* monoclinic HfZr3Pt4Ga2Bi2 (C2): r2SCAN+D3(BJ)-ATM formation energy -0.98 eV per atom
* monoclinic Cs2KHSe2O8 (C2/m): vdW-DF-cx (remark: doubtful) hole mass (harmonic mean over directions) 5.629 m_e
* La3Ir, (100) slab, ~11 Å thick, outermost La replaced by Pr: PBEsol mean distance to the nearest neighbour 2.791 Å, height between the outermost atoms 10.03 Å, distance from a replaced site to the nearest atom of the rest of the film 2.615 Å
* orthorhombic Pt2Cu (Cmcm): rev-vdW-DF2 formation energy -0.10 eV per atom
* SrAl4O7 (C2/c), Mo substituting for Sr, 1 in 4: vdW-DF-cx net spin moment of the cell 4 μB, largest spin moment on one atom 3.441 μB
* rhombohedral MgZn6Te7 (R3m), Al incorporated on the Zn sublattice (site 5 of 6), site fraction 1/18: r2SCAN lattice constant a 4.386 Å, lattice constant c 74.62 Å, mean distance from the doped site to its 4 nearest neighbours 2.692 Å, change in volume per atom 1.047 %
* hexagonal Sc6RuTeSe (P-6): LDA (VWN) (remark: doubtful: it includes the strain energy of another functional's geometry) energy of mixing from Sc6RuSe2 and Sc6RuTe2 in the P-62m structure 5.939 meV/atom
* rhombohedral Sc6BiO12 (R-3), (11-20) facet, film 9.4 angstroms in thickness: r2SCAN surface energy 1.34 J/m²
* orthorhombic Ti2TaRuAl4 (Pmm2), neutral Al vacancy (site 2 of 4), relative to the pure elements, supercell of 32 atoms: PBEsol formation energy 2.78 eV
* Pd5Pt7Al4 (Amm2): WC density of states within about 0.4 eV of the Fermi level 0.573 states/eV per atom
* rhombohedral ordered In0.5Ga0.5F3 (R-3), Cd incorporated on the In sublattice, site fraction 1/4: r2SCAN net spin moment of the cell 1 μB, largest spin moment on one atom 0.175 μB
* trigonal AgAl5 (P-3m1), (10-10) facet, film 12.4 angstroms in thickness: r2SCAN+SOC surface energy 0.98 J/m²